Computed values

formula & symmetry & case & method & remark & result \\
\hline
IO3 & P-1 & - & r²SCAN and r²SCAN+rVV10 & - & frequency of the highest polar LO mode 921 1/cm \\
PbFCl-type samarium oxychloride & - & at 300 K & r2SCAN & - & median mean free path Λ of thermal energy carriers 11 nm; median v$_{g}$ of heat-carrying phonons 2.6 km s⁻¹; median lifetime of the phonons responsible for heat conduction 4.8 ps \\
Rh2Al5 & P63/mmc & - & r2SCAN & - & average frequency weighted by the Rh partial VDOS 166 1/cm; average frequency weighted by the Al partial VDOS 269 1/cm \\
InSbS4 & P2/m & - & r²SCAN+rVV10 & - & average on-site force constant of In 136 N/m; average on-site force constant of Sb 214 N/m; average on-site force constant of S 120 N/m \\
C6H10EuN3O11P2 & C2/c & - & r²SCAN+rVV10 & - & single-axis rms displacement u$_{rms}$ (Eu, 0 K) 0.035 angstrom; single-axis rms displacement u$_{rms}$ (C, 0 K) 0.062 angstrom; single-axis rms displacement u$_{rms}$ (P, 0 K) 0.047 angstrom; single-axis rms displacement u$_{rms}$ (O, 0 K) 0.072 angstrom; single-axis rms displacement u$_{rms}$ (N, 0 K) 0.060 angstrom; single-axis rms displacement u$_{rms}$ (H, 0 K) 0.139 angstrom \\
Cu2CdGeS4 & I-42m & - & r2SCAN & - & rms thermal displacement of Cu atoms parallel to c at 298 K 0.131 angstrom; Cu RMS displacement ⊥ c at 298 K 0.127 angstrom; rms thermal displacement of Cd atoms parallel to c at 298 K 0.130 angstrom; Cd RMS displacement ⊥ c at 298 K 0.115 angstrom; rms thermal displacement of Ge atoms parallel to c at 298 K 0.086 angstrom; Ge RMS displacement ⊥ c at 298 K 0.088 angstrom \\
Fe$_{9}$Co$_{7}$ & No. 221 & - & PBEsol & - & current-weighted MFP at room temperature 59 nm; spin polarisation of the current towards the majority spin 93 % \\
Zn2MnSbO6 & P1 & - & r²SCAN+U and HSE06 & signs depend on the cell's orientation & piezoelectric stress coefficient e$_{11}$ 0.20 C m⁻²; piezoelectric stress coefficient e$_{12}$ 0.11 C m⁻²; piezoelectric stress coefficient e$_{13}$ 0.02 C m⁻²; piezoelectric stress coefficient e$_{14}$ -0.01 C m⁻²; piezoelectric stress coefficient e$_{15}$ 0.46 C m⁻²; piezoelectric stress coefficient e$_{16}$ 0.16 C m⁻² \\